γ-InSe in R3m, Pd substituting for In (site 2 of 2), 1 in 14 / B1WC / calculated maximum bandgap in the neighbourhood of the Fermi energy 0.394 eV / calculated energy separation between the highest filled and lowest empty states 0.000 eV / total magnetization of the cell 1 μ_B / largest local spin magnetic moment μ_spin 0.338 μ_B [measured: undoped InSe (γ, R3m): band gap 1.29 eV]